Calculated properties

With r2SCAN+rVV10, we obtain for BeSiN2 [P-4m2, #115] a formation energy per atom of -1.45 eV/atom.
With r²SCAN, we obtain for thulium sulfide (Tm11S14) [P-1, #2] (remark: 4f moments left out) a magnetization M of 0.00 μB per atom.